Calculated properties

| Compound | Symmetry | Case | Functional | Remark | Result |
|---|---|---|---|---|---|
| H interstitial in amorphous In2O3 | - | sample #2, 180 atoms | r²SCAN + transition-state theory | a learned potential made the glass; not checked against measurements | proton-to-deuteron diffusion coefficient ratio at 200 °C 1.2; proton-to-deuteron diffusion coefficient ratio at 300 °C 1.3 |
| TMS-functionalized α-cristobalite SiO2(101) with 2.4 O-TMS and 2.4 OH per nm² | - | Si atom (in a molecule with no bond to the surface; bonded to H and 3 N) of intact adsorbed SiH(NMe2)3, coverage 0.61 × 10¹⁴ cm⁻² | r²SCAN ΔSCF on r²SCAN+rVV10 geometries | its lab check passed, but had no case like this; one of several forms of this termination | BE(Si 2p3/2) relative to E_vac of the surface prior to adsorption (single-line experimental calibration) 105.85 eV; XPS chemical shift of Si 2p3/2 from the substrate component -1.99 eV; ΔBE_initial(Si 2p3/2) vs. substrate peak -1.54 eV; final-state term of ΔE_B(Si 2p3/2) relative to the substrate peak -0.45 eV |
| clean monoclinic HfO2(-111) surface | - | one impact of a neutral 25 eV He atom, normal incidence, impact line 0.80 Å from an O atom 1.2 Å below the top and 1.59 Å from a Hf atom 1.2 Å below the top, slab at 0 K | r²SCAN molecular dynamics | the total energy wasn't well conserved; one trajectory, not a mean | final KE of the retained atoms (t = 333 fs) 8.01 eV; increase in potential energy at the end of the 333 fs run 10.16 eV; time-integrated power lost through damping to the surrounding solid at the end of the 333 fs trajectory 7.73 eV |
| monoclinic ZrO2 | P21/c | defect pair of a hafnium substitutional on zirconium and a carbon substitutional on oxygen, charge -1, spin 1/2, on the O site with 4 Zr at a mean 2.21 Å, about C1 symmetry, nucleus: O with 4 Zr at 2.13 to 2.32 Å, 2.7 Å from the atom with the most spin | PBEsol on HSE06 geometries | this charge is never the stable one | isotropic hyperfine parameter a for ¹⁷O -14.9 MHz; ¹⁷O anisotropic HFCC A_aniso (A∥ = A_iso + 2A_aniso) -6.11 MHz; ¹⁷O nuclear quadrupole coupling e²Qq/h -0.84 MHz; ∫(ρ↑ − ρ↓) dV over the atom's Voronoi cell 0.042 electrons |
| hafnon (HfSiO4) | - | defect pair of a fluorine substitutional on oxygen and an aluminum substitutional on silicon, charge -1, spin 1/2, about Cs symmetry, nucleus: Al with 3 O at 1.70 Å and 1 F at 1.74 Å, part of the defect, 3.84 Å from the atom with the most spin | r²SCAN on HSE06 geometries | this charge is never the stable one | ²⁷Al quadrupolar coupling constant 14.7 MHz; ∫(ρ↑ − ρ↓) dV over the atom's Voronoi cell 0.001 electrons |
| hydroxylated α-Al2O3 (0001) facet with bridge-bonded OH at a surface concentration of 15.3/nm² | - | Al atom (bonded to 3 N, and to O of the surface) of intact adsorbed Al(NMe2)3, coverage 0.73 × 10¹⁴ cm⁻² | PBEsol ΔSCF on r²SCAN+rVV10 geometries | its lab check passed, but had no case like this | XPS chemical shift of Al 2p3/2 from the substrate component -0.02 eV |
| bare SnO2 rutile (110) | - | etch step *SnBr + HBr(g) → *SnBr-Br + H (on 1 O) (HBr splitting its H-Br bond; once the site has reacted with 1 HBr), in-plane cell area of 1.29 nm² | r²SCAN+rVV10 | not checked against measurements; a higher saddle may lie on the way; sensitive to the slab's thickness; the saddle covers only a later part of the step | activation energy from the adsorbed state 0.26 eV; energy of the transition state with respect to the infinitely separated reactants -0.17 eV; largest energy rise from any state to a later one on the reaction profile (overall barrier) 0.26 eV |
| reaction Ni(EtCp)2* → Ni(EtCp)* + (EtCp)* on Al/Ni-terminated NiAl(110) precovered with 4.9 C2H5 per nm² | - | A = 1.64 nm² | harmonic transition-state theory on r²SCAN+rVV10//rev-vdW-DF2 | the same calculation in rev-vdW-DF2 missed its lab check on clean surfaces' barriers; only an estimate, as no saddle converged; may be too fast, as any rise to the separated fragments isn't counted | log10(k_f/s⁻¹) at 200 °C -6.2; log10(k_f/s⁻¹) at 300 °C -3.0; log10(k_f/s⁻¹) at 400 °C -0.8; log10 of the probability of reaction per impinging gas molecule at 300 °C, provided the layer does not block it -15.6 |
| bare Ru(0001) | - | band of the skeletal bend at CH2 bonded to C and two Ru (mixed with the symmetric Ru-C stretch of CH2 bonded to C and two Ru; one mode per cell) at the reacting site after the step Et* → CH2=CH2* + H* (earlier: Et is adsorbed alone), 1.0 nm² cell | rev-vdW-DF2 | not checked against measurements; the product may have lower forms | integrated IR absorption intensity per cell, polarised along the surface normal 0.0 km/mol |
| vacant Si site near the boundary between Si2N2O and a Si(001) substrate | - | depth 0.9 Å in Si (interface 1), 2 N + 2 Si coordination | HISS | one site in one model; a nearby site is lower; a lower state of another sort isn't counted; includes a wider rearrangement of the stack; the carrier is trapped on other atoms nearby; its rebonding leaves an atom further out short of a bond; the same calculation in HSE06 missed its lab check | effective correlation energy U_eff at charge state +1 0.29 eV; effective correlation energy U_eff at charge state 0 0.53 eV; effective correlation energy U_eff at charge state -1 0.44 eV |
| initially bare cubic TaN(100), then modified (N replaced by 3 Cl: 5.2 per nm²) | - | recoil ejection of Cl from the surface, 5.059 eV primary knock-on atom Cl in the topmost position, 4 Cl–Ta bonds to the slab, directed along the normal toward vacuum, 0.77 nm² cell, 0 K, one simulation | r²SCAN molecular dynamics | the fragment may still share charge with the slab where its flight was stopped | E_⊥(Cl) at t = 10 fs 4.53 eV; E_⊥(Cl) at t = 21.41 fs 3.56 eV; E_⊥(Cl) at t = 34.43 fs 2.66 eV; E_⊥(Cl) at t = 46.85 fs 2.08 eV; E_⊥(Cl) at t = 63.48 fs 1.59 eV; E_⊥(Cl) at t = 80.32 fs 1.32 eV |
| bare (100)-oriented silicon surface with asymmetric dimers in a primitive (2×2) pattern | - | F atom (bonded to Ta; F-Ta 1.83 Å) of intact adsorbed TaF5, coverage 0.85 × 10¹⁴ cm⁻² | PBEsol ΔSCF on r²SCAN+rVV10 geometries | not checked against measurements; partly dissociated, with a bond stretched by over 18%; less sure, as electrons probably drifted into a level that the hole pulls down | E_B(F 1s) minus mean E_B of the 5 F bonded to Ta in gaseous TaF5 -1.65 eV |
| β-ZrF4(-111) surface | - | ligand transfer F* + Al(CH3)3 → CH3* + AlF(CH3)2, which hands CH3 to a top Zr atom (originally bonded to 6 F), cell area 1.80 nm² | RPBE//r²SCAN+rVV10 | r2SCAN+rVV10 missed its lab check on barriers; a higher saddle may lie on the way; a lower path may exist | activation energy from the adsorbed state 0.61 eV; E_TS − E_separated reactants 0.75 eV; reverse activation energy from the adsorbed products 0.68 eV |
| Si0.5Ge0.5(100)-(2×1) with the dangling bond of every dimer atom saturated by one H | - | C atom (in C5H5Mg; bonded to H, 2 C and Mg; one of 5 alike) of the adsorbed product of the step Si-H* + MgCp2 → Si-Mg(C5H5)* + CpH, coverage 0.82 × 10¹⁴ cm⁻² | r²SCAN ΔSCF on r²SCAN+rVV10 geometries | its lab check passed, but had no case like this; one random arrangement of the alloy; the product may have lower forms | BE(C 1s) relative to E_vac of the surface prior to adsorption (single-line experimental calibration) 289.45 eV |
| a-Ga-Zn-O (cation ratio Ga:Zn = 1:2) | - | metal with a share of the trapped electrons at an O vacancy holding one H (charge -1; with two electrons trapped on metals) | r²SCAN ΔSCF | not checked against measurements; a learned potential made the glass; some sites may ionize in a larger cell; some sites include a lasting rearrangement of the glass; most sites are probably less stable than at charge +1 | 1σ spread of the Ga 2p core-level binding-energy shift over 18 sites where that atom is Ga 0.33 eV; 1σ spread of the Zn 2p core-level binding-energy shift over 25 sites where that atom is Zn 0.32 eV |
| atomic H adsorbed on Mo(321) precovered with 5.4 I per nm² | - | 1.11 nm² cell | RPBE//rev-vdW-DF2 | the same calculation in rev-vdW-DF2 missed its lab check on clean surfaces | E_form (ref. H2(g)) -0.38 eV; change in E_ads with respect to the pristine surface (positive = less strongly bound) 0.30 eV |
| an O vacancy with added NH near the interface of amorphous HfO2 on monolayer WSe2 | - | 2.0 Å into the amorphous HfO2 from interface 1 | HISS | one site in one model; the defect moves or rebonds away from this site; includes a wider rearrangement of the stack; a lower structure may be missing; not checked against measurements | binding energy (positive if bound) relative to a free NH radical (Fermi level at the VBM of monolayer WSe2) 3.44 eV; binding energy (positive if bound) relative to a free NH radical (Fermi level at mid-gap of monolayer WSe2) 5.25 eV; binding energy (positive if bound) relative to a free NH radical (Fermi level at the CBM of monolayer WSe2) 7.07 eV |
| Hf(CH3O)(ads) on HfN(100) with Hf/N termination | - | - | optB88-vdW//rev-vdW-DF2 | the same calculation in rev-vdW-DF2 missed its lab check | formation energy taking Hf(s), CH4(g), H2O(g) and H2(g) as the reference states 0.48 eV |
| Ta5N6 | P63/mcm | V_N–C complex, C surrounded by 5 Ta and 1 N, including the cost of creating the vacancy, relative to C in diamond and pure elemental N | r²SCAN+rVV10 on rescaled r²SCAN geometries | not checked against measurements; the real crystal is probably full of vacancies, unlike this ideal one | solution energy without ZPE correction 1.16 eV |
| aqueous conversion of [Ru(C6H5O7)(OH)(H2O)2] (octahedral, triplet, ligand bound by 1 alcohol O and 2 carboxyl O, protonated at carboxyl O) to [Ru(C6H6O7)(OH)2(H2O)] (trigonal bipyramidal, singlet, ligand bound by 1 alcohol O and 1 carboxyl O, protonated at carboxyl O ×2) | - | balanced by liquid water; ligand, in any protonation state: citrate | LC-ωPBE-D3(BJ)/SMD//B3LYP-D4 with no outer waters | not checked against measurements | change in standard Gibbs free energy at 25 °C 26.5 kJ mol⁻¹ |
| free-standing (011) slab of polar orthorhombic (Pca21) Hf0.5Zr0.5O2 with 16 cation layers | - | clean slab, c as the polar axis, Hf layers alternating with Zr layers | r²SCAN+rVV10 | not checked against measurements; it may have no barrier to the lower form; only metastable | projection of the mid-slab polar displacement onto its bulk direction, normalized by the bulk magnitude 63 %; magnitude of the in-plane cation–anion polar displacement at the film center 0.189 Å; cation off-centring towards the positive face, measured relative to the anions at the film centre 0.066 Å |
| zinc-blende InP | - | defect pair of a silicon substitutional on indium and a carbon substitutional on phosphorus, charge 0, C3v symmetry, local vibrational mode: the 3rd highest of 6 found about its light atoms, 2-fold degenerate | PBEsol at r²SCAN's lattice | further local modes may be missing | harmonic frequency calculated in the 64-atom host supercell with one k-point 355 cm-1 |
| gas-phase formation of W(SiH3)(CH3)5 and SiH3CH3 from W(CH3)6 and Si2H6 by silylation | - | - | r²SCAN-D4//ωB97X-D3(BJ) | not checked against measurements; part of the path wasn't followed, so the barrier may be higher | enthalpy of the singlet transition state relative to the separated reactants at 298 K 139.2 kJ mol⁻¹ |
| SiH3Cl at Si-terminated MoSi2(112) (tetragonal polymorph) precovered by 4.0 N(CH3)2 per nm² | - | A = 1.24 nm² | optB88-vdW//rev-vdW-DF2 | the same calculation in rev-vdW-DF2 missed its lab check on clean surfaces | surface binding energy of the adsorbate, E_b (negative if bound) -0.42 eV; change in E_ads with respect to the pristine surface (positive = less strongly bound) -0.02 eV |
| rutile GeO2 | - | molybdenum substitutional on germanium, charge 0, spin 1, about D2h symmetry, nucleus: Ge with 6 O at 1.88 to 1.90 Å, 3.45 Å from the atom with the most spin, mean of 4 alike | r²SCAN on HSE06 geometries | - | germanium-73 quadrupole coupling constant (QCC) 13.0 MHz; ∫(ρ↑ − ρ↓) dV over the atom's Voronoi cell 0.005 electrons |
| reaction Si3H8* → SiH3SiH2SiH2* + H* on Si-terminated PtSi(011) (axes b < a < c) precovered with 3.8 CH3 per nm² | - | A = 1.58 nm² | harmonic transition-state theory on RPBE//rev-vdW-DF2 | any barrier to entering the layer is left out | log10 of the probability of reaction per impinging gas molecule at 300 °C, provided the layer does not block it -14.2 |
| luzonite Ga0.75Al0.25As | P-43m | niobium substitutional on aluminum, chemically ordered alloy | r2SCAN | the spin is unsure | number of unpaired electrons in the +2 charge state 0.0; number of unpaired electrons in the +1 charge state 1; number of unpaired electrons in the 0 charge state 2; local magnetic moment on the Nb atom in charge state +1, within its PAW sphere 0.73 μ_B; local magnetic moment on the Nb atom in charge state 0, within its PAW sphere 1.33 μ_B |
| cyclo[C(CH2CH3)(SiI3)CHCHCHCH] adsorbed on Co/Si-terminated CoSi2(110) | - | - | rev-vdW-DF2 | this method missed its lab check on binding energies | Gibbs adsorption energy within the harmonic approximation at 200 °C and 10 Pa 0.25 eV; Gibbs adsorption energy within the harmonic approximation at 300 °C and 10 Pa 0.54 eV; Gibbs adsorption energy within the harmonic approximation at 400 °C and 10 Pa 0.83 eV |
| O vacancy in the interfacial region between an amorphous Al2O3 film and the ZnO(11-20) substrate | - | within a-Al2O3, 2.3 Å beyond interface 2, first shell of 3 Al | HSE06 | one site in one model | net magnetic moment (spin only) in charge state +2 0.00 μ_B; minimum Al–Al distance across the vacancy (q = +2) 3.27 Å |
| reaction Rh(cyclo[CH2CHCHCHCHCH])(MeCp)* → Rh(MeCp)* + cyclo[CH2CHCHCHCHCH]* on Rh(100) | - | - | harmonic transition-state theory on r²SCAN+rVV10//rev-vdW-DF2 | the same calculation in rev-vdW-DF2 missed its lab check on barriers; a ligand is bound by another atom than usual; an adsorbate's ring lies on the surface, and has nearly left its metal; the barrier may be too low, as DFT didn't follow the whole path | log10 of the site-normalized backward rate constant in s⁻¹ at unit coverages, 300 °C 5.1 |
| reaction AlH3(N(CH3)3)* → AlH3* + N(CH3)3* on Al/Cu-terminated η2-CuAl(001) (axes b < c < a) | - | - | harmonic transition-state theory on RPBE//rev-vdW-DF2 | the saddle has no imaginary mode on a rigid slab | log10(k_f/s⁻¹) at 200 °C 0.6; log10(k_f/s⁻¹) at 300 °C 2.9; log10(k_f/s⁻¹) at 400 °C 4.5; log10 of the site-normalized backward rate constant in s⁻¹ at unit coverages, 300 °C 3.9; common logarithm of the reaction probability per molecule striking the surface from the gas at 300 °C -4.5 |
| short-circuited ZrB2(0001)/ZrO2(001)/ZrB2(0001) capacitor with a polar Pca2_1 film and B-terminated electrodes | - | 8 cation monolayers, single-domain state, abrupt contacts to AlB2-type ZrB2 strained onto the film, P defined relative to centrosymmetric cubic fluorite | RPBE on r²SCAN+rVV10 geometries | the same calculation in r2SCAN+rVV10 missed its lab check; includes any change in the interface's bonding | n-type Schottky barrier for P away from the electrode relative to P toward it -0.48 eV |